DFT results

HSE06 gives a W-for-Hf substitution adjacent to a Lu-for-Hf substitution in monoclinic HfO2 (charge -1, spin 1, about C1 symmetry, nucleus: Hf with 7 O at 2.04 to 2.24 Å, 3.4 Å from the atom with the most spin) a net spin on the atom (in its Voronoi cell) of 0.003 electrons and a net d spin on the atom (in its PAW sphere) of 0.002 electrons.
HSE06 predicts that Sc on Si's site next to interstitial F in 4H-SiC in P63mc (4H polytype, charge +1, spin 1/2, on the quasi-cubic site of Si, about Cs symmetry, nucleus: F with 1 C at 1.45 Å and 1 Sc at 1.88 Å, part of the defect, 2.48 Å from the atom with the most spin) has a net spin on the atom (in its Voronoi cell) of 0.018 electrons, a net s spin on the atom (in its PAW sphere) of 0.001 electrons and a net p spin on the atom (in its PAW sphere) of 0.009 electrons.